GaAlBSb₃ (#8) | SevenNet-0 (machine-learned potential) (remark: without LO-TO splitting) | highest Γ-point phonon frequency: 508 1/cm